Compound, Symmetry, Functional, Result
BaLa₃As₃S, Cmcm, r2SCAN, ρ 5.52 g/cm3; signed distance to the hull of all other phases (positive above) 52 meV per atom; cohesive energy per atom 5.11 eV/atom
RbNaCoMnSe₃, P1̄, r2SCAN, atomic volume 29.4 Å3/atom